Computed values

- PbTiO4 (Pca21): r²SCAN+rVV10 theoretical VBM–CBM gap 1.63 eV
- Li2MgSiSe4 (I-4, No. 82): DFT-r2SCAN net magnetization 0.00 Bohr magnetons per atom
- Hf2N (P-3m1, No. 164), (0001) facet: DFT-r2SCAN surface formation energy 2.42 J/m²
- CsKPd (Pnma, No. 62): DFT-r2SCAN bulk elastic modulus 11 GPa